DFT results

r2SCAN run on NaSc4F12 (I4/mmm) finished: first-neighbor distance r(Sc–F) = 2.03 Å, first-neighbor distance r(Na–F) = 2.48 Å